First-principles data

At the r2SCAN ΔSCF level, an O atom (neighbours Zn at 1.94 Å (which has 4 O), Zn at 1.97 Å (4 O), Zn at 1.98 Å (4 O), Zn at 2.05 Å (3 O); 2.85 Å from the defect) at an O vacancy (charge 0; the missing O was bonded to 4 Zn; nearest metals Zn at 1.3 Å, Zn at 1.7 Å, Zn at 1.8 Å, Zn at 2.9 Å and Zn at 3.5 Å) in amorphous Ga-Zn oxide (Ga:Zn = 1:5) (remark: not checked against measurements; a learned potential made the glass) shows a core-level O 1s binding-energy shift (relative to its element's mean in the defect-free film) of -0.44 eV.
According to harmonic transition-state theory on r2SCAN+rVV10//rev-vdW-DF2, the reaction CH2CHCHCH2* → CH2CHCHCH* + H* on Hf/N-terminated HfN(100) (remark: the same calculation in rev-vdW-DF2 missed its lab check on barriers) has a log10 of the forward rate constant in s⁻¹ (200 °C) of -4.3, a log10 of the forward rate constant in s⁻¹ (300 °C) of -1.2, a log10 of the forward rate constant in s⁻¹ (400 °C) of 0.9, a log10 of the backward rate constant in s⁻¹ (300 °C, per site at unit coverages) of 2.9 and a log10 of the reaction probability per collision from the gas (300 °C) of 0.0.
At the HSE06 ΔSCF on r2SCAN geometries level, a Ga atom (with a share of the trapped electrons; neighbours O at 1.92, 1.94 and 1.95 Å; nearest metal Zn at 2.51 Å; 1.69 Å from the defect) at an O vacancy holding one H (charge -1; as H on metal; the missing O was bonded to 1 Ga and 2 Zn; nearest metals Zn at 1.6 Å, Ga at 1.7 Å, Zn at 2.1 Å, Zn at 3.2 Å and Ga at 3.3 Å) in amorphous In-Ga-Zn oxide (In:Ga:Zn = 1:1:2) (remark: not checked against measurements; a learned potential made the glass; it may ionize in a larger cell; metals trap two of the electrons, and in HSE06 such forms are almost never as stable as charge +1; without the cell's charged background, about 0.2 eV higher per unit of positive charge) shows a core-level Ga 2p binding-energy shift (relative to its element's mean in the defect-free film) of -0.93 eV.
At the HSE level, N on Se's site beside N on Se's site across the layer in free-standing monolayer 2H-MoSe2 (remark: a charge is only barely stable) shows a most stable charge with Fermi level in mid gap of 0.00 e, a highest stable charge of 0.00 e and a lowest stable charge of -2 e.
At the HSE level, an adatom of N on free-standing monolayer ZrNCl (β) (remark: the same atoms are lower as another defect; such values missed their lab check) shows a transition level above valence band (+1/0) of 0.54 eV, a transition level below conduction band (+1/0) of 2.35 eV and a transition level relative to the vacuum level (+1/0) of -6.89 eV.
According to r2SCAN+rVV10, the reaction In (adatom) + As (top layer) → In (top layer) + As (adatom) (an adatom's exchange into the top layer) on otherwise bare Si(001)-2×1 surface with a full top layer of As atoms (2.36 nm² surface cell) (remark: not checked against measurements; a higher saddle may lie on the way) has an activation barrier of 1.49 eV and a reverse barrier of 0.72 eV.
According to ωB97X-D3(BJ), the gas-phase ligand exchange Ni(CH2CHCH2)Cp + In(CH3)3 → Ni(CH3)Cp + In(CH2CHCH2)(CH3)2 has a reaction entropy at 298 K and 1 bar of 43.2 J/(mol K) and a zero-point contribution to the reaction enthalpy of -4.7 kJ/mol.
At the r²SCAN level, a complex of an aluminum atom occupying a lanthanum lattice site and a zirconium atom occupying a lanthanum lattice site in hexagonal La2O3 (P-3m1, No. 164) (defect charge of -1) (remark: such values missed their lab check) shows an initial-state O 1s binding-energy shift from the perfect crystal (mean over 2 atoms 4.1 Å from the defect's centre) of -0.41 eV and an initial-state O 1s binding-energy shift from the perfect crystal (one atom 5.3 Å from the defect's centre) of -0.30 eV.
According to RPBE//r2SCAN+rVV10, the etch step (*NH)(*O)SiF2 + HF(g) + H2O(g) → (*O)SiF3···*NH2 + H2O(g) (HF adding across the Si-N back bond, with H2O as the proton's relay; once the site has reacted with 1 HF) on amorphous Si2N2O with 1.7 NH2, 3.4 OH and 3.4 NH per nm² (at the Si that starts bonded to F at 1.58, F at 1.60, O at 1.62 and N at 1.68 Å, 1.18 nm² cell) (remark: not checked against measurements; one patch of a glass that a learned potential made; one site of one small amorphous model; the surface is metastable, as it has a lower form) has a co-adsorption energy of both molecules before reaction (negative if bound) of -0.92 eV.
According to r²SCAN, an O atom (bonded to 3 Ga; 3.38 Å from the defect) at an O vacancy with one H 3.0 Å away (charge -1; as H on metal; the missing O was bonded to 3 Ga; the metals nearest to the vacant site are Ga at 1.5 Å, Ga at 1.8 Å, Ga at 2.3 Å, Ga at 3.2 Å and Ga at 3.5 Å) in amorphous Ga2O3 (remark: not checked against measurements; a learned potential made the glass; metals trap two of the electrons; without the cell's charged background, about 0.2 eV higher per unit of positive charge; with the core hole its sign may differ) has an initial-state O 1s binding-energy shift (relative to its element's mean in the defect-free film) of 0.12 eV and an initial-state O 1s binding-energy shift (relative to the same atom without the defect) of -0.27 eV.
At the RPBE//rev-vdW-DF2 level, the dissociation of adsorbed BH3 into adsorbed BH2 and H on Cl-precovered Mo(321) (7.2 Cl atoms per nm²) (surface cell area 1.11 nm²) (remark: not checked against measurements; the layer rearranges into a higher form than its reference, and a lower one may exist) shows a reaction energy (each species adsorbed separately) of -0.38 eV.
According to RPBE ΔSCF on r2SCAN+rVV10 geometries, a Si atom (in SiH2; bonded to 2 H, and to 2 N of the surface) of reacted SiH2I2 (split into SiH2 (on N) and 2 × I (with no bond to the surface)) on TiN(111) with NH adsorbed at 100% of the lattice positions that the next N atoms would occupy (surface concentration Γ = 1.08 nm⁻²) (remark: its lab check passed, but had no case like this; an idealized termination; other products may be lower) has a core-level Si 2p3/2 binding energy (from the Fermi level, calibrated to one measured line) of 100.81 eV.
According to HSE, Ga_Si defect near the interface between amorphous SiO2 and the amorphous InGaZnO4 beneath it (distance to interface 1 = 0.1 Å, in a-SiO2, O coordination number 4) (remark: one site in one model) has a net spin moment (charge state 0) of 1 μB, a length of the Ga atom's shortest bond, to O (charge state 0) of 1.781 Å, an intrinsic atomic orbital (IAO) charge of the Ga atom (charge state 0) of 1.11 e and a largest Hirshfeld spin of one atom, on O (charge state 0) of 0.62 μB.
According to HSE, a complex of a germanium atom occupying a silicon lattice site and an oxygen monovacancy in quartz (SiO2) (P3221, No. 154) (total spin moment of 1 μB in the +1 charge state and 0 μB in the 0 charge state, with a metastable structure in the 0 charge state) (remark: one charge is never the lowest (negative U); such energies were too low in their lab check) has a vertical emission energy if radiative (electron capture at charge +1) of 2.80 eV, a vertical photoionization energy (electron release from charge 0) of 5.80 eV, a vertical emission energy if radiative (hole capture at charge 0) of 2.02 eV and a vertical photoionization energy (hole release from charge +1) of 5.02 eV.
At the LAK ΔSCF on r2SCAN geometries level, the O atom (of those within 4 Å) whose 1s level changes most at interstitial H (charge -1) in amorphous oxide with a metal composition of In:Ga:Zn = 1:1:4 (remark: not checked against measurements; a learned potential made the glass; without the cell's charged background, about 0.2 eV higher per unit of positive charge; some sites include a lasting rearrangement of the glass; most sites probably have a lower form) shows a core-level O 1s binding-energy shift (relative to its element's mean in the defect-free film, mean over the 5 sites where it's bonded to 1 In and 3 Zn) of -0.53 eV.
At the r²SCAN level, V_O near the interface of SiO2 on Si0.75Ge0.25(110), Si0.75Ge0.25 lattice-matched in plane to Si (a-SiO2, distance to interface 1: 2.4 Å, site coordination: 2 Si, E_F = E_VBM(Si0.75Ge0.25), reference: O2 molecule) (remark: one site in one model; not converged with the cell's size; not checked against measurements) shows a formation energy (charge +2) of 8.62 eV.
According to HSE06 ΔSCF, a Ga atom (bonded to 3 O at 1.76 to 1.80 Å; 1.8 Å from the defect's centre; 2.7 Å into the amorphous InGaZn4O7 from the interface) at an O vacancy (charge +2; 2.0 Å into the amorphous InGaZn4O7 from the interface) in a stack of amorphous HfO2 film on amorphous InGaZn4O7 (remark: atoms' shifts narrowly missed their lab check; one small model of the interface; includes a wider rearrangement of the stack; atoms move off their sites) has a core-level Ga 2p binding-energy shift (relative to the same atom without the defect) of 0.99 eV.
At the PBEsol on HSE06 geometries level, a complex of a calcium atom occupying an aluminum lattice site and a hafnium atom occupying an aluminum lattice site in aluminum nitride (AlN) (charge +1, spin 1/2, about C1 symmetry, nucleus: Al with 4 N at 1.85 to 1.94 Å, 1.94 Å from the atom with the most spin) shows a quadrupole coupling eQVzz/h of ²⁷Al of 8.16 MHz and a net spin on the atom (in its Voronoi cell) of 0.002 electrons.
At the LAK on r2SCAN geometries level, P-doped ZnSe (F-43m, 6.25% of Se sites substituted, 1.4×10²¹ cm⁻³) (periodically repeated neutral dopants, lattice constants fixed at the undoped r2SCAN values, no SOC) (remark: the same calculation in HSE06 missed its lab check; the mass is rough, as the band is strongly mixed) shows an optical effective mass of the holes of 0.732 m_e and a unscreened plasma energy of 1.61 eV.
At the LC-ωPBE-D3(BJ)/SMD//B3LYP-D4 with no outer waters level, the aqueous conversion of [Ce(C10H13N2O8)(H2O)2] (distorted dodecahedral, doublet, ligand bound by 2 amine N and 4 carboxyl O, protonated at carboxyl O) to [Ce(C10H13N2O8)] (octahedral, doublet, ligand bound by 2 amine N and 4 carboxyl O, protonated at carboxyl O) (balanced by liquid water; ligand, in any protonation state: ethylenediaminetetraacetate) (remark: not checked against measurements) shows a standard Gibbs energy change at 25 °C of 8.4 kJ/mol.
At the r2SCAN on r2SCAN+rVV10 geometries level, a free-standing (001) film of 6 cation layers cut from polar orthorhombic (Pca21) Hf0.5Zr0.5O2 (polar axis c, Hf and Zr in alternate planes, 1×2 cell, with 1 × (F⁻ added on the positive face and O replaced by F on the negative face) per 53 Å² cell) (remark: not checked against measurements) shows a vacuum level at the polarization's positive face minus that at its negative face of 0.39 eV.
At the PBEsol on r2SCAN+rVV10 geometries level, a free-standing (001) film of 6 cation layers cut from tetragonal (P42/nmc) HfO2 (indexed on a 3.6 × 3.6 × 5.2 Å cell, with 1 HCl taken up on each face per 25 Å² cell) (remark: not checked against measurements; the film left that phase as it relaxed, and what it became depends on the search; the bare film is only metastable) shows an energy change from the bare film (per HCl taken up, negative if favorable) of -2.024 eV.
According to RPBE on r2SCAN geometries, vacancy-assisted rhenium migration in tungsten carbide (W2C) (P-31m, No. 162) (on the W sublattice, in a pair with one W vacancy) (remark: not checked against measurements) has a solute-vacancy binding energy (positive if they attract) of 0.24 eV.
According to LDA, Ca-Sn co-doped h-BN-like GaN (12.5% Ca, 12.5% Sn of cation sites), constrained to be planar (relaxed lattice parameters and positions (zero stress), one Ga36Ca6Sn6N48 SQS, no configurational averaging) (remark: the same calculation in HSE06 missed its lab check) has a theoretical band gap (counting any defect levels) of 0.71 eV.